Task: estimate the vdW-DF-cx result for Sr₃Ca₃As₄P₂ in P6̄2m (remark: doubtful: it includes the strain energy of another functional's geometry).
Answer: E_mix (ref. Ca₃As₂P and Sr₃As₂P, both P6̄2m) 13.26 meV per atom

Q: What does hybrid DFT (HSE06) give for SrCa2As2P in Amm2?
A: The E_mix (ref. Ca₃As₂P and Sr₃As₂P, both P6̄2m) is 10.08 meV per atom.